Simulation summary

Calculations on a Zr atom (bonded to 1 N at 2.02 Å and 7 O at 2.12 to 2.54 Å; bonded to the added N; 1.4 Å into the orthorhombic Hf0.5Zr0.5O2 from the interface) at an O vacancy with added N (charge +1; 0.6 Å into the orthorhombic Hf0.5Zr0.5O2 from the interface) in a stack of (100)-oriented orthorhombic Hf0.5Zr0.5O2 on amorphous SiO2 with r2SCAN ΔSCF on HSE06 geometries (remark: atoms' shifts narrowly missed their lab check; one small model of the interface; the alloy is an ordered stand-in; includes a wider rearrangement of the stack) yield a Zr 3d chemical shift relative to the same atom in the absence of the defect of 0.05 eV.